Computed values

crystal & space group & method & result \\
\hline
trigonal RhSCl & No. 156 & r2SCAN+rVV10 & electron density-of-states effective mass 5.6 m0; effective conduction band density of states (300 K) 3.4e+20 per cm³; CB1–CB2 separation 0.05 eV; hole effective mass mh* 1.8 m0; mdh* 6.9 m0; effective density of states in the valence band at 300 K 4.5e+20 per cm³ \\
trigonal CsTbGeBr6 & No. 149 & r2SCAN+rVV10 & electron density-of-states effective mass 2.5 m0; effective conduction band density of states (300 K) 9.7e+19 per cm³; CB1–CB2 separation 0.23 eV; hole effective mass mh* 18 m0; mdh* 15 m0; effective density of states in the valence band at 300 K 1.4e+21 per cm³ \\
rhombohedral NaLaPo2 & No. 166 & r2SCAN+rVV10 & electron density-of-states effective mass 1.3 m0; effective conduction band density of states (300 K) 3.7e+19 per cm³; CB1–CB2 separation 0.86 eV; hole effective mass mh* 0.85 m0; mdh* 2.3 m0; effective density of states in the valence band at 300 K 8.8e+19 per cm³ \\
rhombohedral UI2F & No. 160 & r2SCAN+rVV10 & electron density-of-states effective mass 0.61 m0; effective conduction band density of states (300 K) 1.2e+19 per cm³; energy separation to the next conduction band of the same spin 0.64 eV; energy of the opposite-spin conduction band minimum above the CBM 0.65 eV; hole effective mass mh* 6.9 m0; mdh* 7.6 m0 \\
trigonal MgIrTlH6 & No. 149 & r²SCAN & electron density-of-states effective mass 0.78 m0; effective conduction band density of states (300 K) 1.7e+19 per cm³; CB1–CB2 separation 2.49 eV; hole effective mass mh* 0.62 m0; mdh* 0.88 m0; effective density of states in the valence band at 300 K 2.1e+19 per cm³ \\
triclinic C12H12F5NO4Ti & No. 2 & r2SCAN+rVV10 & electron density-of-states effective mass 19 m0; effective conduction band density of states (300 K) 2e+21 per cm³; CB1–CB2 separation 0.14 eV; hole effective mass mh* 22 m0; mdh* 10 m0; effective density of states in the valence band at 300 K 8.5e+20 per cm³ \\
orthorhombic K2Zn3SiAs4 & No. 21 & r²SCAN & electron density-of-states effective mass 0.38 m0; effective conduction band density of states (300 K) 5.9e+18 per cm³; CB1–CB2 separation 1.08 eV; hole effective mass mh* 0.63 m0; mdh* 5.0 m0; effective density of states in the valence band at 300 K 2.8e+20 per cm³ \\
Fr2RbTlBr6 & Fm-3m & r2SCAN+rVV10 & electron density-of-states effective mass 0.45 m0; effective conduction band density of states (300 K) 7.6e+18 per cm³; CB1–CB2 separation 2.89 eV; hole effective mass mh* 2.9 m0; mdh* 9.8 m0; effective density of states in the valence band at 300 K 7.6e+20 per cm³ \\